r²SCAN gives Pd₁₂Y₂Si₇ in P3̄ a bulk modulus of 164 GPa. r²SCAN gives Cu₁₇Ca₇O₂₄ in Pm a bulk modulus of 72 GPa. r²SCAN gives Al₄PtB in I4₁/amd a bulk modulus of 134 GPa. r²SCAN gives InScY₂O in P4/mmm a bulk modulus of 91 GPa. r²SCAN gives La2MnVS6 in P21/c a bulk modulus of 79 GPa. r²SCAN predicts that HfTiSi in P-62m has a bulk modulus of 151 GPa. r²SCAN gives AlGaY in C2/m a bulk modulus of 81 GPa. r²SCAN gives AlInMg₃ in Pnma a bulk modulus of 50 GPa.